Ru3CoAl6 (space group P3m1) by DFT (r2SCAN) (remark: doubtful: it includes the strain energy of another functional's geometry) => ΔE$_{f}$ -0.46 eV per atom